Calculated properties

1. CuTe₂Y (R3̄m, No. 166): r²SCAN+rVV10 volume 26.3 Å³/atom